DFT results

[HSE06 ΔSCF on r²SCAN+rVV10 geometries] α-cristobalite SiO2(101) with 4.9 Q³ silanols/nm², surface O atom (bonded to Si, and to Y of the adsorbate; accepting an H bond from O; 0.3 Å below the adsorbate-free surface's top heavy atom) beside the adsorbed product of the step O-H* + YCp3 → O-Y(C5H5)2* + CpH, coverage 0.61 per nm² (remark: its lab check passed, but had no case like this; the product may have lower forms): O 1s core ionization energy (relative to the vacuum level of the surface with no adsorbate, calibrated using one experimental peak) = 535.76 eV, XPS chemical shift of O 1s from the substrate component = -2.19 eV
[PBEsol ΔSCF on r²SCAN+rVV10 geometries] hydroxylated anatase TiO2(001), with 4.7 terminal OH per nm², surface O atom (bonded to H and 2 Ti; 1.3 Å below the adsorbate-free surface's top heavy atom) beside intact adsorbed Si(nPr)Cl3, coverage 0.78 per nm² (remark: its lab check passed, but had no case like this; the real surface's full reconstruction is left out): O 1s core ionization energy (relative to the vacuum level of the surface with no adsorbate, calibrated using one experimental peak) = 536.85 eV, XPS chemical shift of O 1s from the substrate component = 1.17 eV
[HSE06 ΔSCF on r²SCAN+rVV10 geometries] ZrO2(-111) (monoclinic, clean surface), O atom (in CH3O; bonded to C, and to 2 Zr of the surface) of reacted SiMe3(OMe) (split into C3H9Si (on O) and CH3O (on Zr)), coverage 0.75 per nm² (remark: its lab check passed, but had no case like this; other products may be lower): O 1s core ionization energy (relative to the vacuum level of the surface with no adsorbate, calibrated using one experimental peak) = 535.96 eV, XPS chemical shift of O 1s from the substrate component = 0.78 eV
[PBEsol ΔSCF on r²SCAN+rVV10 geometries] Si(100)-(2×1), with one H on each dimer atom, O atom (bonded to 2 Si of the surface) of reacted MoOCl4 (split into Cl4Mo (on H) and O (on Si)), coverage 0.85 per nm² (remark: its lab check passed, but had no case like this; other products may be lower): O 1s core ionization energy (relative to the vacuum level of the surface with no adsorbate, calibrated using one experimental peak) = 536.07 eV
[r²SCAN ΔSCF on r²SCAN+rVV10 geometries] Ru(0001), with a quarter layer of O in hcp hollows (2×2), O atom (in C12H9Co2O6; bonded to C; O-C 1.18 Å) of reacted dicobalt hexacarbonyl tert-butylacetylene (split into C12H9Co2O6 (on O and Ru) and H (on Ru)), coverage 0.57 per nm² (remark: its lab check passed, but had no case like this; other products may be lower): O 1s binding energy (referenced to the Fermi level, calibrated to one measured line) = 531.10 eV
[HSE06 ΔSCF on r²SCAN+rVV10 geometries] bare (111) slab of bixbyite-phase Y2O3, surface O atom (bonded to 3 Y, and to Hf of the adsorbate; 0.3 Å below the adsorbate-free surface's top heavy atom; one of 3 alike) beside reacted HfCl4 (split into Cl3Hf (on O and Y) and Cl (on Y)), coverage 0.52 per nm² (remark: its lab check passed, but had no case like this; other products may be lower): O 1s core ionization energy (relative to the vacuum level of the surface with no adsorbate, calibrated using one experimental peak) = 534.34 eV, XPS chemical shift of O 1s from the substrate component = 0.59 eV
[r²SCAN ΔSCF on r²SCAN+rVV10 geometries] pristine Si0.5Ge0.5(100) with buckled dimers in a p(2×2) arrangement, O atom (in O3Ru; bonded to Ru, and to Si and Ge of the surface; one of 2 alike) of reacted RuO4 (split into ORu (on Ge and Si), 2 × O (on Ge and Si) and O (on Si)), coverage 0.82 per nm² (remark: its lab check passed, but had no case like this; one random arrangement of the alloy; other products may be lower): O 1s core ionization energy (relative to the vacuum level of the surface with no adsorbate, calibrated using one experimental peak) = 535.39 eV
[HSE06 ΔSCF on r²SCAN+rVV10 geometries] hydroxylated m-HfO2(-111) slab with 2.3 singly coordinated and 2.3 bridge-bonded OH groups per nm² of surface, surface O atom (bonded to 2 Hf, and to In of the adsorbate; 0.7 Å below the adsorbate-free surface's top heavy atom) beside the adsorbed product of the step O-H* + InMe3 → O-InMe2* + CH4, coverage 0.76 per nm² (remark: its lab check passed, but had no case like this; the product may have lower forms): O 1s core ionization energy (relative to the vacuum level of the surface with no adsorbate, calibrated using one experimental peak) = 534.84 eV, XPS chemical shift of O 1s from the substrate component = -0.36 eV
[PBEsol ΔSCF on r²SCAN+rVV10 geometries] GaN(10-10), with one NH2 on each top Ga and one H on each top N, O atom (in O2; bonded to O) of reacted O3 (split into H2NO (with NH2 from the slab, with no bond to the surface) and O2 (on Ga)), coverage 1.01 per nm² (remark: its lab check passed, but had no case like this; other products may be lower; less sure, as electrons probably drifted into a level that the hole pulls down): O 1s core ionization energy (relative to the vacuum level of the surface with no adsorbate, calibrated using one experimental peak) = 536.41 eV
[PBEsol ΔSCF on r²SCAN geometries] m-HfO2(010) between two Mo(110) contacts (5.6 extra O/nm²), O atom (bonded to 1 Mo at 1.93 Å and 1 Hf at 1.98 Å with an angle of 111°; 2.4 Å from the defect's centre; 2.0 Å into the monoclinic HfO2(010) from the electrode's outer plane) at interstitial H (4.1 Å into the monoclinic HfO2(010) from the electrode's outer plane) in a stack (remark: atoms' shifts narrowly missed their lab check; one small model of the interface; includes a wider rearrangement of the stack; atoms move off their sites; the oxide's binding energies are probably too high): O 1s BE (vs. EF, calibrated to one measured line) = 529.79 eV
[r²SCAN ΔSCF on r²SCAN+rVV10 geometries] hydroxyl-covered hexagonal La2O3(0001) bearing 10.0 OH groups per square nanometer, surface O atom (bonded to 3 La, and to Si of the adsorbate; 0.1 Å below the adsorbate-free surface's top heavy atom) beside reacted SiH2I2 (split into H2ISi (on O) and I (on La)), coverage 0.83 per nm² (remark: its lab check passed, but had no case like this; one of several forms of this termination; the surface is metastable, as it has a lower form; other products may be lower; a little less sure, as it converged slowly): O 1s core ionization energy (relative to the vacuum level of the surface with no adsorbate, calibrated using one experimental peak) = 533.92 eV
[PBEsol ΔSCF on r²SCAN+rVV10 geometries] distorted cubic TaN(100) without adsorbates, O atom (bonded to C, and to Ta of the surface; O-C 1.20 Å, O-surface Ta 2.28 Å; one of 2 alike) of intact adsorbed W(CO)6, coverage 0.65 per nm² (remark: its lab check passed, but had no case like this; the thin slab distorts; the surface is metastable, as it has a lower form; a lower magnetic state wasn't used; the slab is probably too thin, so it may be 0.4 eV off): O 1s binding energy (referenced to the Fermi level, calibrated to one measured line) = 532.83 eV